{"compound": "Nb3Pd", "space_group": "No. 223", "system": "neutral hydrogen at an interstitial site (H_i), 32-atom cell", "method": "mBEEF", "DOS within ~0.4 eV of E_F [states/eV per atom]": 1.030}
{"compound": "tristrontium dibismuthide", "space_group": "No. 148", "system": "arsenic substituting for bismuth (AsBi), 1 in 12", "method": "r2SCAN", "a [angstrom]": 9.882, "lattice parameter c [angstrom]": 21.23, "⟨d⟩ from the doped site to its 8 NNs [angstrom]": 3.397, "relative change in volume per atom [%]": -1.620}
{"compound": "Hf5C4N (001)", "space_group": "No. 87", "system": "6.9 Å film", "method": "r2SCAN+SOC", "DOS within ~0.2 eV of E_F [states/eV per atom]": 0.163}
{"compound": "Cu8Sb (100)", "space_group": "No. 139", "system": "7.8 Å film", "method": "r2SCAN", "surface energy γ [J m⁻²]": 1.4}
{"compound": "Nb3In", "space_group": "No. 223", "system": "molybdenum substituting for niobium (MoNb), 1 in 24", "method": "PBEsol", "substitution energy [eV]": 0.2}
{"compound": "PtAuGa2", "space_group": "No. 164", "system": "neutral gallium vacancy (VGa), 36-atom cell", "method": "HSE06", "DOS within ~0.4 eV of E_F [states/eV per atom]": 0.284}
{"compound": "SrCuMnGe2 (100)", "space_group": "No. 119", "system": "4.2 Å film", "method": "PBEsol", "DOS within ~0.2 eV of E_F [states/eV per atom]": 0.683, "spin polarisation near the Fermi level [%]": -18.33, "highest spin magnetic moment among all atomic sites [Bohr magnetons]": 3.554}
{"compound": "ScTaCr4", "space_group": "No. 216", "system": "hafnium substituting for scandium (HfSc), 1 in 4", "method": "r2SCAN+SOC", "DOS within ~0.4 eV of E_F [states/eV per atom]": 0.571}
{"compound": "ordered CdS0.5Se0.5", "space_group": "No. 160", "system": "neutral selenium on the sulfur site (SeS) (site 1 of 4), 48-atom cell, from the pure elements", "method": "r2SCAN", "formation enthalpy [eV]": 0.1}
{"compound": "Ta4Cu3", "space_group": "P6/mmm", "method": "LDA", "DOS within ~0.4 eV of E_F [states/eV per atom]": 0.784}
{"compound": "Ni2ZnAl2", "space_group": "P-3m1", "system": "(0001) surface, 14.6 Å film", "method": "r2SCAN", "vacuum work function [eV]": 4.4}
{"compound": "HfZrBiSb", "system": "(11-20)-oriented film, about 10 Å thick, with Sn for the outermost Bi", "method": "PBEsol", "vacuum work function [eV]": 4.0}